Simulation summary

O-precovered Mo(110) (9.1 O per nm²) with adsorbed Mo(C6H6)2, supercell area of 1.75 nm²; rev-vdW-DF2 (remark: this method missed its lab check on clean surfaces); adsorption energy (negative if bound) -1.80 eV; change in adsorption energy from the clean surface (positive if weaker) 0.23 eV
thiophene adsorbed on amorphous Al2O3 with 7.2 OH per nm², adsorbed without dissociation, 0.90/nm²; ωB97M-V//r²SCAN+rVV10 (remark: not checked against measurements; one small patch, and a learned potential made the glass; the surface is metastable, as it has a lower form; a bond of the surface opens); adsorption energy (negative if bound) -0.77 eV
Al(C2H5)F2 adsorbed on Al-terminated γ-TiAl(110); r²SCAN+rVV10//rev-vdW-DF2 (remark: the same calculation in rev-vdW-DF2 missed its lab check; the slab's lower magnetic state isn't used); adsorption energy (negative if bound) -2.26 eV; formation energy (against Al(s), CH4(g), HF(g) and H2(g)) -3.38 eV
HCl on the (100)-(2×1) face of diamond with one H per dimer atom, adsorbed without dissociation, 0.99/nm²; HSE06-D3//r²SCAN+rVV10 (remark: not checked against measurements); adsorption energy (negative if bound) -0.17 eV
WOI3/W(110) adsorption system; r²SCAN+rVV10//rev-vdW-DF2 (remark: the same calculation in rev-vdW-DF2 missed its lab check; some starts fell apart, so it may be short-lived); adsorption energy (negative if bound) -6.83 eV; formation energy (against W(s), HI(g), H2O(g) and H2(g)) -7.26 eV
AlEt3 adsorbed on bare β-Ga2O3(010), coverage 0.73 per nm², intact; HSE06-D3//r²SCAN+rVV10 (remark: not checked against measurements; partly dissociated, with a bond stretched by over 18%; counts from the monomer, though the vapour can be largely dimers; the surface is metastable, as it has a lower form; at best metastable, as a reacted form is lower in r2SCAN+rVV10); adsorption energy (negative if bound) -3.34 eV
SiF2I2 adsorbed on Si-terminated Mo5Si3(110); optB88-vdW//rev-vdW-DF2 (remark: the same calculation in rev-vdW-DF2 missed its lab check); adsorption energy (negative if bound) -0.63 eV; formation energy (against HF(g), SiH4(g), HI(g) and H2(g)) -4.52 eV
CH3CH2OH adsorbate on ruthenium (0001) with ethylbenzene preadsorbed at an areal density of 1.3 nm⁻², 1.59 nm² cell, PhEt: ethylbenzene; r²SCAN+rVV10//rev-vdW-DF2 (remark: the same calculation in rev-vdW-DF2 missed its lab check on clean surfaces); adsorption energy (negative if bound) -0.85 eV
SiH4 adsorbed on Si(111), with one CH3 on each top Si atom, coverage 0.87 per nm², intact; RPA+rSE@PBEsol//r²SCAN+rVV10 (remark: not checked against measurements); adsorption energy (negative if bound) -0.13 eV
HfCl4 on Ge(111) terminated by one H atom per surface Ge atom, adsorbed without dissociation, 0.80/nm²; ωB97M-V//r²SCAN+rVV10 (remark: not checked against measurements); adsorption energy (negative if bound) -0.48 eV
NbCp(CO)4 adsorbed on Si-terminated NbSi2(10-12); optB88-vdW//rev-vdW-DF2 (remark: the same calculation in rev-vdW-DF2 missed its lab check; some starts fell apart, so it may be short-lived); adsorption energy (negative if bound) -1.50 eV; formation energy (against Nb(s), CH4(g), H2O(g) and H2(g)) 10.96 eV
BH2F/Ir(211) adsorption system; r²SCAN+rVV10//rev-vdW-DF2 (remark: the same calculation in rev-vdW-DF2 missed its lab check; a bond is so stretched that an adsorbate may be little more than its pieces; some starts fell apart, so it may be short-lived); adsorption energy (negative if bound) -1.66 eV; formation energy (against BH3(g), HF(g) and H2(g)) -3.09 eV
AlMeCl2 adsorbed on bare Cu(111), adsorbed without dissociation, 1.14/nm²; rev-vdW-DF2 (remark: the same calculation in r2SCAN+rVV10 missed its lab check; counts from the monomer, though the vapour can be largely dimers); adsorption energy (negative if bound) -1.21 eV
InCl3 adsorption complex on hydroxylated wz-ZnO(10-10) (3.0 terminal OH/nm², 3.0 bridging OH/nm², 3.0 H2O/nm²), adsorbed without dissociation, 0.75/nm²; RPBE-D3//r²SCAN+rVV10 (remark: not checked against measurements; counts from the monomer, though the vapour can be largely dimers; a bond of the surface opens); adsorption energy (negative if bound) -1.69 eV
SiH4 adsorbed on TiN(111), with a full layer of O in the places of the next N, coverage 1.08 per nm², intact; RPA@PBEsol//r²SCAN+rVV10 (remark: not checked against measurements; an idealized termination); adsorption energy (negative if bound) -0.17 eV
Al(C2H5)F2 on the Al-terminated (100) surface of RuAl; r²SCAN+rVV10//rev-vdW-DF2 (remark: the same calculation in rev-vdW-DF2 missed its lab check); adsorption energy (negative if bound) -2.81 eV; formation energy (against Al(s), CH4(g), HF(g) and H2(g)) -3.93 eV
CH3F adsorbed on bare NiSi(010), in the setting Pnma, whose b is the shortest axis, coverage 0.89 per nm², intact; rev-vdW-DF2 (remark: not checked against measurements; the thin slab distorts; the surface is metastable, as it has a lower form); adsorption energy (negative if bound) -0.21 eV
acetylacetone (enol) adsorbed on amorphous HfO2 with 6.7 OH per nm², adsorbed without dissociation, 0.84/nm²; RPBE-D3//r²SCAN+rVV10 (remark: not checked against measurements; one small patch, and a learned potential made the glass); adsorption energy (negative if bound) -1.20 eV
pyridine adsorbed on hydroxylated bixbyite In2O3(111), with 3.4 bridging OH per nm², coverage 0.56 per nm², intact; RPBE-D3//r²SCAN+rVV10 (remark: not checked against measurements); adsorption energy (negative if bound) -0.89 eV
SiMe3Cl adsorbed on hydroxylated hexagonal La2O3(0001), with 10.0 OH per nm², coverage 0.83 per nm², intact; HSE06-D3//r²SCAN+rVV10 (remark: not checked against measurements; one of several forms of this termination; the surface is metastable, as it has a lower form; at best metastable, as a reacted form is lower in r2SCAN+rVV10); adsorption energy (negative if bound) -0.78 eV
Co/Si-terminated CoSi2(110) with adsorbed O2; rev-vdW-DF2 (remark: this method missed its lab check); adsorption energy (negative if bound) -3.07 eV; formation energy (against H2O(g) and H2(g)) 1.78 eV
Hf(NEtMe)4 adsorbed on β-Si3N4(0001) with 6.0 F and 6.0 NH per nm², adsorbed without dissociation, 0.67/nm²; ωB97M-V//r²SCAN+rVV10 (remark: not checked against measurements); adsorption energy (negative if bound) -0.83 eV
C2H6 on fluorinated rutile TiO2(110) (5.2 terminal F and 5.2 bridging F per nm²), adsorbed without dissociation, 0.87/nm²; rev-vdW-DF2//r²SCAN+rVV10 (remark: not checked against measurements; depends on the slab's thickness; the surface is metastable, as it has a lower form); adsorption energy (negative if bound) -0.17 eV
EtSH adsorbed on AlN(0001), with NH2 on three in four of the top Al atoms and NH3 on the rest, adsorbed without dissociation, 1.00/nm²; RPBE-D3//r²SCAN+rVV10 (remark: not checked against measurements; the slab has an unscreened polarization field); adsorption energy (negative if bound) -0.41 eV